Computed values

Calculations on a two-dimensional (2D) nanosheet of As with DFT (LDA) yield an average nearest-neighbor distance ⟨d$_{NN}$⟩ of 2.444 angstrom, a vertical distance between the top and bottom atoms of 2.394 angstrom, an a of 3.690 angstrom, a b of 4.316 angstrom and a mean distance d$_{avg}$ of the 3 nearest atoms from the As site of 2.472 angstrom.